Calculations on monoclinic Ag2Al2TeS3 (space group C2) with r2SCAN meta-GGA yield a highest longitudinal piezoelectric constant e of 0.34 C/m2, a maximum longitudinal piezoelectric strain coefficient of 6.2 pC/N, a highest shear-mode piezoelectric charge coefficient of 13.5 pC/N, a magnitude of d_h of 2.0 pC/N, a max. longitudinal piezo voltage constant g of 81.7 mV m/N and a largest squared thickness coupling factor of 1.7 %.
Calculations on orthorhombic LaMgON (space group Pca21) with r2SCAN meta-GGA yield a highest longitudinal piezoelectric constant e of 2.18 C/m2, a maximum longitudinal piezoelectric strain coefficient of 25.0 pC/N, a highest shear-mode piezoelectric charge coefficient of 31.6 pC/N, a magnitude of d_h of 1.3 pC/N, a max. longitudinal piezo voltage constant g of 73.8 mV m/N and a largest squared thickness coupling factor of 9.4 %.
With r²SCAN and HSE06, we obtain for hexagonal GdTa7O19 (space group P-6c2) a highest longitudinal piezoelectric constant e of 0.06 C/m2, a maximum longitudinal piezoelectric strain coefficient of 1.6 pC/N, a highest shear-mode piezoelectric charge coefficient of 3.2 pC/N, a magnitude of d_h of 0.0 pC/N, a max. longitudinal piezo voltage constant g of 5.8 mV m/N and a largest squared thickness coupling factor of 0.0 %.
With r2SCAN meta-GGA, we obtain for cubic Li10B14O25Cl2 (space group F23) a highest longitudinal piezoelectric constant e of 0.14 C/m2, a maximum longitudinal piezoelectric strain coefficient of 0.8 pC/N, a highest shear-mode piezoelectric charge coefficient of 1.3 pC/N, a magnitude of d_h of 0.0 pC/N, a max. longitudinal piezo voltage constant g of 10.7 mV m/N and a largest squared thickness coupling factor of 0.1 %.
Calculations on tetragonal Si2BP (space group I-42d) with r2SCAN meta-GGA yield a highest longitudinal piezoelectric constant e of 0.23 C/m2, a maximum longitudinal piezoelectric strain coefficient of 0.9 pC/N, a highest shear-mode piezoelectric charge coefficient of 1.8 pC/N, a magnitude of d_h of 0.0 pC/N, a max. longitudinal piezo voltage constant g of 8.9 mV m/N and a largest squared thickness coupling factor of 0.2 %.
With r2SCAN meta-GGA, we obtain for Tl2CuAsO4 (space group P21) a highest longitudinal piezoelectric constant e of 0.27 C/m2, a magnitude of d_h of 17.7 pC/N, a max. e31,f (clamped film) of 0.45 C/m2 and a maximum thin-film energy harvesting figure of merit of 1.2 GPa.
Calculations on monoclinic CrSO4·3H2O (space group Cc) with r²SCAN+U and HSE06 yield a highest longitudinal piezoelectric constant e of 0.61 C/m2, a maximum longitudinal piezoelectric strain coefficient of 9.9 pC/N, a highest shear-mode piezoelectric charge coefficient of 10.9 pC/N, a magnitude of d_h of 3.0 pC/N, a max. longitudinal piezo voltage constant g of 185 mV m/N and a largest squared thickness coupling factor of 7.7 %.
Calculations on tetragonal ZnGaAlTe4 (space group I-4) with r²SCAN+rVV10 and r²SCAN yield a highest longitudinal piezoelectric constant e of 0.07 C/m2, a maximum longitudinal piezoelectric strain coefficient of 1.2 pC/N, a highest shear-mode piezoelectric charge coefficient of 3.0 pC/N, a magnitude of d_h of 0.0 pC/N, a max. longitudinal piezo voltage constant g of 12.9 mV m/N and a largest squared thickness coupling factor of 0.1 %.
With r2SCAN meta-GGA, we obtain for hexagonal Y2CuAuO4 (space group P-6m2) a highest longitudinal piezoelectric constant e of 0.06 C/m2, a maximum longitudinal piezoelectric strain coefficient of 0.5 pC/N, a highest shear-mode piezoelectric charge coefficient of 0.9 pC/N, a magnitude of d_h of 0.0 pC/N, a max. longitudinal piezo voltage constant g of 4.6 mV m/N and a largest squared thickness coupling factor of 0.0 %.
With r2SCAN meta-GGA, we obtain for CaBiO3 (space group R3) a highest longitudinal piezoelectric constant e of 1.78 C/m2, a maximum longitudinal piezoelectric strain coefficient of 19.8 pC/N, a highest shear-mode piezoelectric charge coefficient of 19.6 pC/N, a magnitude of d_h of 9.6 pC/N, a max. longitudinal piezo voltage constant g of 83.1 mV m/N and a largest squared thickness coupling factor of 10.4 %.
Calculations on BaSrNF (space group R3m) with r2SCAN meta-GGA yield a highest longitudinal piezoelectric constant e of 0.70 C/m2, a maximum longitudinal piezoelectric strain coefficient of 6.7 pC/N, a highest shear-mode piezoelectric charge coefficient of 8.1 pC/N, a magnitude of d_h of 8.6 pC/N, a max. longitudinal piezo voltage constant g of 51.2 mV m/N and a largest squared thickness coupling factor of 3.8 %.
With r2SCAN meta-GGA, we obtain for tetragonal Al2GeS (space group I-42d) a highest longitudinal piezoelectric constant e of 0.22 C/m2, a maximum longitudinal piezoelectric strain coefficient of 2.2 pC/N, a highest shear-mode piezoelectric charge coefficient of 4.4 pC/N, a magnitude of d_h of 0.0 pC/N, a max. longitudinal piezo voltage constant g of 19.8 mV m/N and a largest squared thickness coupling factor of 0.3 %.
With r2SCAN meta-GGA, we obtain for triclinic Hf2ON2 (space group P1) a highest longitudinal piezoelectric constant e of 0.28 C/m2, a maximum longitudinal piezoelectric strain coefficient of 1.2 pC/N, a highest shear-mode piezoelectric charge coefficient of 2.2 pC/N, a magnitude of d_h of 0.3 pC/N, a max. longitudinal piezo voltage constant g of 5.4 mV m/N and a largest squared thickness coupling factor of 0.1 %.
Calculations on Ag6TaVS8 (space group P-4m2) with r²SCAN+rVV10 and r²SCAN yield a highest longitudinal piezoelectric constant e of 0.05 C/m2, a maximum longitudinal piezoelectric strain coefficient of 4.6 pC/N, a highest shear-mode piezoelectric charge coefficient of 8.0 pC/N, a magnitude of d_h of 0.0 pC/N, a max. longitudinal piezo voltage constant g of 94.7 mV m/N and a largest squared thickness coupling factor of 0.2 %.
With r²SCAN+rVV10 and r²SCAN, we obtain for orthorhombic CsHoSiS4 (space group P212121) a highest longitudinal piezoelectric constant e of 0.00 C/m2, a maximum longitudinal piezoelectric strain coefficient of 0.2 pC/N, a highest shear-mode piezoelectric charge coefficient of 3.0 pC/N, a magnitude of d_h of 0.0 pC/N, a max. longitudinal piezo voltage constant g of 3.2 mV m/N and a largest squared thickness coupling factor of 0.0 %.
With r2SCAN meta-GGA, we obtain for monoclinic RbSbB2O6 (space group Cc) a highest longitudinal piezoelectric constant e of 0.27 C/m2, a maximum longitudinal piezoelectric strain coefficient of 2.0 pC/N, a highest shear-mode piezoelectric charge coefficient of 3.8 pC/N, a magnitude of d_h of 0.6 pC/N, a max. longitudinal piezo voltage constant g of 32.9 mV m/N and a largest squared thickness coupling factor of 0.6 %.
With r²SCAN+U and HSE06, we obtain for Co5FeS8 (space group F-43m) a highest longitudinal piezoelectric constant e of 0.27 C/m2, a maximum longitudinal piezoelectric strain coefficient of 2.1 pC/N, a highest shear-mode piezoelectric charge coefficient of 3.6 pC/N, a magnitude of d_h of 0.0 pC/N, a max. longitudinal piezo voltage constant g of 18.6 mV m/N and a largest squared thickness coupling factor of 0.3 %.
With r²SCAN+rVV10 and r²SCAN, we obtain for rhombohedral PbSnTe2 (space group R3m) a highest longitudinal piezoelectric constant e of 2.77 C/m2, a maximum longitudinal piezoelectric strain coefficient of 80.2 pC/N, a highest shear-mode piezoelectric charge coefficient of 88.1 pC/N, a magnitude of d_h of 60.6 pC/N, a max. longitudinal piezo voltage constant g of 133 mV m/N and a largest squared thickness coupling factor of 33.3 %.
With r²SCAN+rVV10 and r²SCAN, we obtain for orthorhombic Sr2ZnP2 (space group Cmc21) a highest longitudinal piezoelectric constant e of 0.93 C/m2, a maximum longitudinal piezoelectric strain coefficient of 35.3 pC/N, a highest shear-mode piezoelectric charge coefficient of 65.4 pC/N, a magnitude of d_h of 3.4 pC/N, a max. longitudinal piezo voltage constant g of 143 mV m/N and a largest squared thickness coupling factor of 6.8 %.
With r2SCAN meta-GGA, we obtain for tetragonal ZnBeO2 (space group I-42d) a highest longitudinal piezoelectric constant e of 0.65 C/m2, a maximum longitudinal piezoelectric strain coefficient of 2.6 pC/N, a highest shear-mode piezoelectric charge coefficient of 5.7 pC/N, a magnitude of d_h of 0.0 pC/N, a max. longitudinal piezo voltage constant g of 34.0 mV m/N and a largest squared thickness coupling factor of 1.6 %.
With r²SCAN+rVV10 and r²SCAN, we obtain for tetragonal Cu2BeSnTe4 (space group I-4) a highest longitudinal piezoelectric constant e of 0.06 C/m2, a maximum longitudinal piezoelectric strain coefficient of 0.8 pC/N, a highest shear-mode piezoelectric charge coefficient of 2.6 pC/N, a magnitude of d_h of 0.0 pC/N, a max. longitudinal piezo voltage constant g of 6.5 mV m/N and a largest squared thickness coupling factor of 0.0 %.
With r²SCAN and HSE06, we obtain for trigonal SrRhTeO6 (space group P312) a highest longitudinal piezoelectric constant e of 0.18 C/m2, a maximum longitudinal piezoelectric strain coefficient of 2.0 pC/N, a highest shear-mode piezoelectric charge coefficient of 4.4 pC/N, a magnitude of d_h of 0.0 pC/N, a max. longitudinal piezo voltage constant g of 19.9 mV m/N and a largest squared thickness coupling factor of 0.1 %.
Calculations on 3R-MoSe2 with r²SCAN+rVV10 and r²SCAN yield a highest longitudinal piezoelectric constant e of 0.54 C/m2, a maximum longitudinal piezoelectric strain coefficient of 3.8 pC/N, a highest shear-mode piezoelectric charge coefficient of 7.7 pC/N, a magnitude of d_h of 1.9 pC/N, a max. longitudinal piezo voltage constant g of 34.7 mV m/N and a largest squared thickness coupling factor of 1.1 %.
Calculations on monoclinic V2OF7 (space group Cm) with r²SCAN+U+rVV10 and HSE06 yield a highest longitudinal piezoelectric constant e of 1.11 C/m2, a maximum longitudinal piezoelectric strain coefficient of 31.9 pC/N, a highest shear-mode piezoelectric charge coefficient of 29.0 pC/N, a magnitude of d_h of 30.9 pC/N, a max. longitudinal piezo voltage constant g of 185 mV m/N and a largest squared thickness coupling factor of 18.6 %.
With r²SCAN+rVV10 and r²SCAN, we obtain for tetragonal ordered Cd0.75Zn0.25Te (space group I-42m) a highest longitudinal piezoelectric constant e of 0.08 C/m2, a maximum longitudinal piezoelectric strain coefficient of 1.8 pC/N, a highest shear-mode piezoelectric charge coefficient of 3.2 pC/N, a magnitude of d_h of 0.0 pC/N, a max. longitudinal piezo voltage constant g of 19.1 mV m/N and a largest squared thickness coupling factor of 0.1 %.
With r²SCAN+rVV10 and r²SCAN, we obtain for BaSrAs2 (space group P-62m) a highest longitudinal piezoelectric constant e of 0.17 C/m2, a maximum longitudinal piezoelectric strain coefficient of 4.9 pC/N, a highest shear-mode piezoelectric charge coefficient of 9.8 pC/N, a magnitude of d_h of 0.0 pC/N, a max. longitudinal piezo voltage constant g of 53.3 mV m/N and a largest squared thickness coupling factor of 0.5 %.
With r2SCAN meta-GGA, we obtain for melilite-type Ca2MgSi2O7 a highest longitudinal piezoelectric constant e of 0.05 C/m2, a maximum longitudinal piezoelectric strain coefficient of 1.5 pC/N, a highest shear-mode piezoelectric charge coefficient of 5.2 pC/N, a magnitude of d_h of 0.0 pC/N, a max. longitudinal piezo voltage constant g of 15.9 mV m/N and a largest squared thickness coupling factor of 0.0 %.
With r2SCAN meta-GGA, we obtain for stannite-type CuZn2InSe4 a highest longitudinal piezoelectric constant e of 0.06 C/m2, a maximum longitudinal piezoelectric strain coefficient of 0.8 pC/N, a highest shear-mode piezoelectric charge coefficient of 2.4 pC/N, a magnitude of d_h of 0.0 pC/N, a max. longitudinal piezo voltage constant g of 8.5 mV m/N and a largest squared thickness coupling factor of 0.0 %.
Calculations on monoclinic Cu3P11 (space group Cm) with r2SCAN meta-GGA yield a highest longitudinal piezoelectric constant e of 0.26 C/m2, a maximum longitudinal piezoelectric strain coefficient of 2.2 pC/N, a highest shear-mode piezoelectric charge coefficient of 3.6 pC/N, a magnitude of d_h of 1.0 pC/N, a max. longitudinal piezo voltage constant g of 18.6 mV m/N and a largest squared thickness coupling factor of 0.4 %.
With r2SCAN meta-GGA, we obtain for tetragonal Mg2Zn3SeS4 (space group I-4m2) a highest longitudinal piezoelectric constant e of 0.25 C/m2, a maximum longitudinal piezoelectric strain coefficient of 3.5 pC/N, a highest shear-mode piezoelectric charge coefficient of 7.4 pC/N, a magnitude of d_h of 0.0 pC/N, a max. longitudinal piezo voltage constant g of 49.9 mV m/N and a largest squared thickness coupling factor of 0.8 %.
Calculations on monoclinic Al3AsSe3 (space group Cm) with r²SCAN+rVV10 and r²SCAN yield a highest longitudinal piezoelectric constant e of 0.20 C/m2, a maximum longitudinal piezoelectric strain coefficient of 2.7 pC/N, a highest shear-mode piezoelectric charge coefficient of 4.9 pC/N, a magnitude of d_h of 2.0 pC/N, a max. longitudinal piezo voltage constant g of 35.8 mV m/N and a largest squared thickness coupling factor of 0.6 %.
With r2SCAN meta-GGA, we obtain for chalcopyrite In0.5Ga0.5P a highest longitudinal piezoelectric constant e of 0.06 C/m2, a maximum longitudinal piezoelectric strain coefficient of 0.5 pC/N, a highest shear-mode piezoelectric charge coefficient of 0.9 pC/N, a magnitude of d_h of 0.0 pC/N, a max. longitudinal piezo voltage constant g of 4.4 mV m/N and a largest squared thickness coupling factor of 0.0 %.